First-principles data

an O vacancy near the interface of orthorhombic Hf0.5Zr0.5O2(100) on amorphous SiO2, 5.0 Å into the amorphous SiO2 from interface 1, total charge +1, reaction: Si-H-Si → Si-Si + H on a nearby anion
functional: DFT-HSE06
remark: one path at one site in one model; the end differs between HSE06 and r2SCAN; not checked against measurements
energy of the transition state relative to the final state: 0.56 eV
reaction energy: 0.93 eV

Si dangling bond, Si_3 backbonds, near the SiO2/Si0.75Ge0.25(001) interface with Si0.75Ge0.25 pseudomorphic to Si, 0.8 Å into the Si0.75Ge0.25 from interface 2, total charge -1, reaction: Si-H + H in a bond of the channel → bare Si + H2
functional: DFT-HSE06
remark: one path at one site in one model; the bonds that change differ from those named; the products have a lower arrangement; this method missed its lab check
energy of the transition state relative to the final state: 0.50 eV

otherwise hydrogen-covered silicon (001)-(2×1) surface, reaction AsH2* + H* → AsH* + H2(g) (elimination from an adsorbed fragment; the group's H leaves with the other site's H) at neighbouring atoms of two dimers in one row (Si-AsH2 and Si-H), surface cell area 2.36 nm²
functional: rev-vdW-DF2//r2SCAN+rVV10
remark: not checked against measurements; a spin crossing wasn't calculated; its electronic state is in doubt; the path's product lies well above the lowest; the saddle may be that of another motion
ΔE‡_rev (adsorbed products): 0.01 eV

Cl-terminated Si0.5Ge0.5(100)-(2×1) with one Cl per dimer atom, etch step (*Ge)SiCl3 → *GeCl + SiCl2(g) (SiCl2 leaving; once the site has reacted with 2 Cl2), at the Si that starts bonded to Cl at 2.07, Cl at 2.07, Cl at 2.08, Cl at 2.69 and Ge at 2.55 Å, whose 2.07 Å bond breaks, whose 2.55 Å bond breaks, 1.22 nm² cell
functional: r2SCAN+rVV10
remark: this method missed its lab check on barriers; includes the strain of a crowded layer; may include the relief of strain in an etched pit; one random arrangement of the alloy; other bonds change too
ΔE‡_rev (adsorbed products → TS): 0.22 eV

a regular O atom near the interface of amorphous HfO2 on amorphous InGaZn4O7, 3.1 Å into the amorphous HfO2 from interface 2, total charge +1, reaction: O-H → H on another O, sought towards the channel's middle
functional: DFT-r2SCAN
remark: one path at one site in one model; the products have a lower arrangement; not checked against measurements
energy of the transition state relative to the final state: 0.22 eV
reaction energy: 0.01 eV

a Si dangling bond (backed by two Si and one O) near the interface of SiO2 on Si(001), 1.2 Å into the Si from interface 1, total charge 0, reaction: Si-H + HF → Si-F + H2
functional: RPBE
remark: one path at one site in one model; not checked against measurements
energy of the transition state relative to the final state: 2.46 eV

Si4O5N2/Si(001), Si dangling bond (backed by three Si, a model of the Pb1 centre) near the interface, 1.0 Å into the Si from interface 2, total charge -1, reaction: Si-H → bare Si + H in a nearby bond
functional: DFT-r2SCAN
remark: one path at one site in one model; the products have a lower arrangement; a carrier stays in the bands, so the reacting atoms have another charge; the same calculation in HSE06 missed its lab check
energy of the transition state relative to the final state: 0.35 eV
reaction energy: 2.06 eV

(101) surface of α-cristobalite SiO2 with a single-silanol density of 4.9 nm⁻², etch step (*O)3Sn(OH) + HF(g) + H2O(g) → (*O)3SnF + H2O(g) + H2O(g) (HF replacing OH, with H2O as the proton's relay; Sn in place of the reacting Si atom), 1.63 nm² supercell
functional: HSE06-D3(BJ)//r2SCAN+rVV10
remark: r2SCAN+rVV10 missed its lab check on barriers; a barrierless path may exist; a higher saddle may lie on the way; the saddle covers only a later part of the step; the saddle covers only part of the step
ΔE‡_rev (adsorbed products → TS): 0.13 eV

oxygen vacancy near the a-HfO2/a-In2O3 interface, 0.5 Å into the amorphous In2O3 from interface 2, total charge 0, reaction: the O vacancy + H2 → 2 H on its cations
functional: RPBE
remark: one path at one site in one model; not checked against measurements
energy of the transition state relative to the final state: 0.25 eV

threefold-coordinated Si atom with one dangling bond and three C neighbours, near the interface between Al2O3 and 4H-SiC(0001), 0.8 Å into the 4H-SiC from interface 1, the Si face, (0001), of 4H-SiC against Al2O3, total charge 0, reaction: Si• + H2O → Si-OH + H
functional: RPBE
remark: one path at one site in one model; an end point may not be fully relaxed; the path dips below its end; more than one step, with one saddle converged; not checked against measurements
energy of the transition state relative to the final state: 0.27 eV

Si-centred dangling bond with C₃ back-bonds near the nitrogen-incorporated SiO2/4H-SiC polar-face interfaces, 0.7 Å into the 4H-SiC from interface 1, the Si face, (0001), of 4H-SiC against nitrided SiO2, total charge +1, reaction: Si-H → bare Si + H in a nearby bond
functional: DFT-HSE06
remark: one path at one site in one model; this method missed its lab check
energy of the transition state relative to the final state: 0.08 eV

a Si dangling bond (backed by two Si and one O) near the interface of HfO2/SiO2 on Si(001), 0.5 Å into the Si from interface 4, the lower (001) face of Si against SiO2, total charge +1, reaction: Si-H + H on an anion → bare Si + H2
functional: DFT-r2SCAN
remark: one path at one site in one model; the same calculation in HSE06 missed its lab check
energy of the transition state relative to the final state: 0.60 eV

otherwise hydrogen-covered (000-1) face of 4H-SiC with bilayer steps, reaction SiH4(g) → SiH3* + H* (dissociative adsorption) at two neighbouring atoms of a step's edge (bare Si and bare Si), surface cell area 2.62 nm²
functional: HSE06-D3(BJ)//r2SCAN+rVV10
remark: r2SCAN+rVV10 missed its lab check on barriers; a barrierless path may exist; a spin crossing wasn't calculated; its electronic state is in doubt
ΔE‡_rev: 2.92 eV

oxygen vacancy near the a-HfO2/a-In3GaZn2O8 interface, 2.8 Å into the amorphous In3GaZn2O8 from interface 2, total charge +2, reaction: H in the O vacancy + H on a nearby anion → the vacancy + H2
functional: DFT-r2SCAN
remark: one path at one site in one model; not checked against measurements
energy of the transition state relative to the final state: 0.07 eV

otherwise hydrogen-covered germanium (001)-(2×1) surface, reaction SiH3* + H* → SiH2* + H2(g) (elimination from an adsorbed fragment; the group's H leaves with the other site's H) at the two atoms of one dimer (Ge-SiH3 and Ge-H), surface cell area 2.56 nm²
functional: RPBE//r2SCAN+rVV10
remark: not checked against measurements; a spin crossing wasn't calculated; the path's product lies well above the lowest
ΔE‡_rev (adsorbed products): 0.07 eV

interfacial Ge dangling bond (O₂Ge back-bonds) at the Ge(001)/GeO2 interface, structural model 2, 1.1 Å into the amorphous GeO2 from interface 1, total charge 0, reaction: Ge• + HF → Ge-F + H
functional: RPBE
remark: one path at one site in one model; a route with other bond changes is lower; an end point may not be fully relaxed; more than one step, with one saddle converged; not checked against measurements
energy of the transition state relative to the final state: 0.48 eV

GaN(0001), with three Cl for every four top Ga atoms, etch step *GaCl + *N + HF(g) + HF(g) → *GaCl-F + *N-H + HF(g) (HF splitting its H-F bond over GaCl and N, with a second HF as the proton's relay), four-coordinate nitrogen site, initial bond distances to gallium 1.93, 1.94, 1.95 and 1.98 Å, 1.05 nm² cell
functional: HSE06-D3(BJ)//r2SCAN+rVV10
remark: not checked against measurements; a higher saddle may lie on the way; other bonds change too; the polar slab has an unscreened field; the product isn't quite the equation's; the saddle covers only a later part of the step; the saddle covers only part of the step
barrier for the reverse step, starting from an intermediate: 0.77 eV

LaF3(0001), ligand transfer F* + Sn(acac)2 → acac* + SnF(acac), which hands acac to a top La atom (originally bonded to 9 F), 1.33 nm² cell
functional: r2SCAN+rVV10
remark: this method missed its lab check on barriers; a higher saddle may lie on the way; a lower path may exist; the saddle covers only a later part of the step; the saddle covers only part of the step
barrier for the reverse step, starting from the adsorbed products: 0.33 eV

oxygen vacancy near the a-SiO2/a-InGaZnO4 interface (model 2), 6.4 Å into the amorphous InGaZnO4 from interface 2, total charge 0, reaction: the O vacancy + H2 → 2 H on its cations
functional: DFT-HSE06
remark: one path at one site in one model; an end point may not be fully relaxed; more than one step, with one saddle converged; not checked against measurements
energy of the transition state relative to the final state: 1.07 eV

a regular In-O bond near the interface of amorphous Al2O3 on bixbyite In2O3(001), 0.6 Å into the bixbyite In2O3 from interface 2, total charge 0, reaction: In-O + H2 → In-H + H-O
functional: DFT-r2SCAN
remark: one path at one site in one model; the end is hardly a minimum; not checked against measurements
energy of the transition state relative to the final state: 0.02 eV
reaction energy: 1.34 eV

fluorinated (-111)-oriented slab of monoclinic HfO2 with 18.3 × 10¹⁴ fluorine atoms per cm², ligand transfer F* + BCl3 → Cl* + BFCl2, which hands Cl to a top Hf atom (originally bonded to 5 F and 3 O; already with 2 Cl in place of as many F; already 2.8 Å from its original site), surface unit cell of 1.31 nm²
functional: RPBE//r2SCAN+rVV10
remark: r2SCAN+rVV10 missed its lab check on barriers; a higher saddle may lie on the way; other bonds change too; the saddle covers only part of the step; the starting surface has a lower form; the surface is metastable, as it has a lower form
barrier for the reverse step, starting from the adsorbed products: 0.54 eV

bare Si(001)-2×1 surface, reaction Si2H6(g) → Si2H5* + H* (dissociative adsorption; Si2H5 goes to the Ga atom and H to the Si atom) at the two atoms of one dimer (bare Si and bare Ga), surface cell area 2.36 nm²
functional: HSE06-D3(BJ)//r2SCAN+rVV10
remark: r2SCAN+rVV10 missed its lab check on barriers; its electronic state is in doubt; one fragment hasn't reached its own site; other bonds change too
ΔE‡_rev: 0.63 eV

Ga dangling bond backed by two As atoms and one O atom near the Al2O3 interface with the cation-terminated (001) face of In0.5Ga0.5As, 0.5 Å into the In0.5Ga0.5As from interface 2, the lower cation-terminated (001) face of In0.5Ga0.5As against Al2O3, total charge 0, reaction: Ga• + H2O → Ga-OH + H
functional: HISS
remark: one path at one site in one model; the released atom ends up bonded, not free; the products have a lower arrangement; not checked against measurements
energy of the transition state relative to the final state: 0.37 eV